## AlN, lithium replacing aluminum, net charge 0, S = 1 spin state, roughly Cs-symmetric
DD-PBE0 on HSE06 geometries results
total spin population on the Al atoms: 0.00 electrons
total spin population on the Li atoms: 0.06 electrons
total spin population on the N atoms: 1.94 electrons

## α-Al2O3, complex of zinc replacing aluminum and zinc replacing aluminum, q = -1, S = 1/2, approximately C1 symmetry
DFT-HSE06 results
remark: HSE06, which gave the structure, may spread the hole too far
total spin population on the Al atoms: -0.01 electrons
total spin population on the O atoms: 0.90 electrons
total spin population on the Zn atoms: 0.11 electrons